Calculated properties

crystal & symmetry & system & method & remark & result \\
\hline
GeHFCl⁺ + Cl + 2e⁻ channel in electron ionization of gaseous GeHFCl2 & - & - & PBE0-D3(BJ)//ωB97X-D3(BJ) & not checked against measurements & thermochemical threshold Eth(0 K) 12.54 eV \\
dissociation of adsorbed HCHO into adsorbed HCO and H on Mo(321) & - & - & rev-vdW-DF2 & not checked against measurements & reaction energy with each species adsorbed separately -0.39 eV \\
non-crystalline Al2SiO5 & - & one H2O molecule & transition-state theory on r²SCAN+rVV10 & not checked against measurements; a learned potential made the glass; may hold only below about 10^-7 Pa; for the intact gas, which may also react with the glass; uncertain by an order of magnitude or more; a real film may be far more permeable; in some cells a lower path may be missing, or one of the path's saddles is unconfirmed, so the barrier may be too low & base-10 logarithm of the dilute-gas permeability P in mol/(m s Pa) at 25 °C, median across 5 cells -31.2 \\
gas-phase dissociative ionization e⁻ + Zr(NMe2)2(OH) → Zr(NMe2)2 + OH⁺ + 2 e⁻ & - & - & ωB97M-V//ωB97X-D3(BJ) & not checked against measurements; a ground state's spin is unsure; spin-contaminated & thermochemical threshold Eth(0 K) 18.57 eV \\
the reaction BH2Cl* → BHCl* + H* on W(110) & - & - & harmonic transition-state theory on rev-vdW-DF2 & this method missed its lab check on barriers & log10 kf(200 °C) in s⁻¹ 9.6; log10 kf(300 °C) in s⁻¹ 10.3; log10 kf(400 °C) in s⁻¹ 10.9; common logarithm of the rate constant of the back reaction in s⁻¹ per site, at 300 °C and unit coverages 8.3; base-10 logarithm of the reactive sticking coefficient at 300 °C 0.0 \\
reaction Ru(C2H5)Cp(CO)2* + O* → Ru(C2H4)Cp(CO)2* + OH* on Ru(0001) precovered with 7.5 O per nm² & - & 1.59 nm² cell & rev-vdW-DF2 & this method missed its lab check on clean surfaces' barriers; an adsorbed state may be short-lived & transition-state energy relative to the separately adsorbed reactants 1.61 eV \\
α-quartz silicon(IV) oxide & - & V_Si-Zr_Si associate, charge -1, spin 1/2, about C1 symmetry, nucleus: O with 1 O at 1.32 Å and 1 Si at 1.71 Å, 1.32 Å from the atom with the most spin & HSE06 & - & integrated p spin density inside the atomic PAW sphere 0.243 electrons \\
bixbyite In2O3 & Ia-3 & N on O's site next to N on O's site, charge +3, spin 1/2, about C1 symmetry, nucleus: In with 5 O at 2.09 to 2.20 Å and 1 N at 2.45 Å, 3.25 Å from the atom with the most spin & r²SCAN on HSE06 geometries & - & e²Qq/h of ¹¹⁵In 161 MHz; Voronoi spin population of the atom 0.026 electrons \\
adsorbed C2H6 on Al/Ir-terminated IrAl(110) & - & - & rev-vdW-DF2 & this method missed its lab check & surface binding energy of the adsorbate, Eb (negative if bound) -0.22 eV; formation energy with CH4(g) and H2(g) as reference states 0.49 eV \\
corundum-type gallia & - & oxygen vacancies, charge +2, no free-carrier scattering, averaged over directions & r²SCAN + T-matrix and Boltzmann transport & this method missed its lab check on dopants that give free carriers; the defect's scattering is probably a little low; the change in the bonds probably reaches beyond the atoms calculated; a lower structure may have been missed; this charge state may not be the stable one & defect concentration at which κ_latt(300 K) is 10% below its defect-free value 6.4e+19 cm⁻³; defect concentration at which κ_latt(300 K) is 50% below its defect-free value 9.2e+20 cm⁻³ \\
isolated neutral Mo–Re diatomic system & - & lowest electronic state found, relative to the separate atoms & scalar-relativistic ωB97M-V & not checked against measurements & interaction energy at a separation of 0.8 Å 632.4 eV; interaction energy at a separation of 0.9 Å 372.2 eV; interaction energy at a separation of 1 Å 220.5 eV \\
amorphous In-Ga-Zn-O (In:Ga:Zn = 2:3:1) & - & Zn atom (neighbours O at 1.93, 2.12 and 2.18 Å; H at 1.56 Å; nearest metal Ga at 3.01 Å; 1.56 Å from the defect) at interstitial H (charge -1; as H on metal; nearest metals Zn at 1.6 Å, Ga at 2.6 Å, Ga at 2.7 Å, Ga at 3.1 Å and Ga at 3.1 Å) & HSE06 on r²SCAN geometries & such values missed their lab check; a learned potential made the glass; usually not the lowest form at this charge & ⁶⁷Zn quadrupolar coupling constant C_Q -43.4 MHz; electric-field-gradient (EFG) asymmetry η 0.40 \\
amorphous MoO3 with 4.1 OH per nm² (a model of molybdenum's native oxide), carrying the product of O-H* + MoO2Cl2 → O-MoO2Cl* + HCl & - & H2 adsorbed, 1.46 nm² cell & optB88-vdW//r²SCAN+rVV10 & not checked against measurements; one patch of a glass that a learned potential made; the precursor's own reaction is doubtful & energy change on adsorption of the intact molecule (negative if bound) -0.06 eV \\
Sb in place of one Nb atom 0.7 Å below the Si-terminated NbSi2(10-12) surface & - & Sb relaxes off the site & RPBE on rescaled rev-vdW-DF2 geometries & the same calculation in rev-vdW-DF2 missed its lab check on pure metals; reference state: metastable, as a structure with a displaced host atom lies lower & impurity segregation energy, E(this site) − E(same site type 4.1 Å deep) -3.60 eV \\
HfZrO4 & Cmmm & Si on Zr's site & DD-RSH-CAM & this charge state isn't settled & nearest-neighbour distance dNN of Si (neighbour: O), charge -1 1.81 Å; Si dopant offset from the lattice site at q = -1 0.05 Å; nearest-neighbour distance dNN of Si (neighbour: O), charge -2 1.81 Å; Si dopant offset from the lattice site at q = -2 0.48 Å \\
(111) surface of iridium carrying 5.9 Cl per nm² on the terrace & - & etch step *IrCl2 + *Cl → IrCl3(g) (the Ir is an adatom, and takes Cl from the terrace), 1.02 nm² cell & r²SCAN+rVV10 & not checked against measurements; the open-shell product is less sure & overall barrier including desorption (largest rise from any state to a later one) 4.51 eV \\
electron-induced dipolar dissociation of gaseous TiF(NH2) into TiF⁺ and NH2⁻ & - & - & ωB97M-V//ωB97X-D3(BJ) & not checked against measurements & thermochemical threshold Eth(0 K) 10.15 eV \\
HNMe2 adsorbed on a free monolayer of WS2 & - & coverage 0.72 per nm², intact & ωB97M-V//r²SCAN+rVV10 & not checked against measurements & adsorption energy, negative when adsorption is favourable -0.42 eV \\
otherwise H-covered Ge(110) & - & reaction B2H6(g) → BH3* + BH3(g) (dissociative adsorption) at two bonded surface atoms (bare Ge and bare Ge), 1.36 nm² cell & RPBE//r²SCAN+rVV10 & not checked against measurements & precursor-state adsorption energy before reaction (negative = bound) 0.19 eV; energy change on going from the separated reactants to the separated products 1.25 eV; E_rxn at the most stable site found (separated products vs. separated reactants) 1.40 eV \\
bare tetragonal SrTiO3(001), TiO2-ended & - & etch step CF3I(g) → CF3 (on 1 O and 1 Ti) + I (on 1 Ti) (CF3I breaking its C-I bond), 1.21 nm² cell & transition-state theory on rev-vdW-DF2//r²SCAN+rVV10 & not checked against measurements & log10 of the rate of passing over the activation barrier in s⁻¹ per available site, gas reactant at 1 Torr, 25 °C -24.3; log10 of the rate of passing over the activation barrier in s⁻¹ per available site, gas reactant at 1 Torr, 250 °C -13.5; log10 of the rate of passing over the activation barrier in s⁻¹ per available site, gas reactant at 1 Torr, 600 °C -7.5; log10 k_ads→TS (s⁻¹) at 25 °C, adsorbed state as reactant -19.1; log10 k_ads→TS (s⁻¹) at 250 °C, adsorbed state as reactant -5.6; log10 k_ads→TS (s⁻¹) at 600 °C, adsorbed state as reactant 1.6 \\
surface-bound SiBrCl on (210)-oriented HfSi (silicon termination, axial lengths b < c < a) & - & - & RPBE//rev-vdW-DF2 & the same calculation in rev-vdW-DF2 missed its lab check & energy of formation from HCl(g), SiH4(g), HBr(g) and H2(g) -1.88 eV \\
AlN with 33.3% cation-site Lu doping in the layered-hexagonal (h-BN-type) phase, layers held planar & - & clamped to the wurtzite phase's (0001) plane at -1% biaxial strain, one quasi-random Al32Lu16N48 cell & LDA & not checked against measurements & energy difference from the wurtzite film, E − E_film(wurtzite) 353.6 meV per formula unit \\
amorphous In-Ga-Zn-O (In:Ga:Zn = 3:1:2) & - & Ga atom (bonded to 4 O; 2.77 Å from the defect) at an O vacancy holding two H (charge 0; as two H on metals; the missing O was bonded to 2 In and 1 Ga; nearest metals In at 1.8 Å, Ga at 2.1 Å, In at 2.4 Å, Ga at 3.1 Å and Zn at 3.4 Å) & HSE06 on r²SCAN geometries & such values missed their lab check; a learned potential made the glass; includes a lasting rearrangement of the glass & C_Q(⁷¹Ga) 19.8 MHz \\
amorphous In-Ga-Zn-O (In:Ga:Zn = 2:1:1) & - & O atom (bonded to 1 In, 1 Ga and 2 Zn; 2.73 Å from the defect) at an O vacancy holding one H (charge -1; as H on metal; the missing O was bonded to 3 In and 1 Zn; nearest metals In at 2.0 Å, In at 2.1 Å, Zn at 2.3 Å, In at 2.5 Å and Zn at 3.3 Å) & LAK on r²SCAN geometries & such values missed their lab check; a learned potential made the glass; it may ionize in a larger cell; metals trap two of the electrons, and in HSE06 such forms are almost never as stable as charge +1; includes a lasting rearrangement of the glass & ¹⁷O QCC (C_Q) 2.62 MHz \\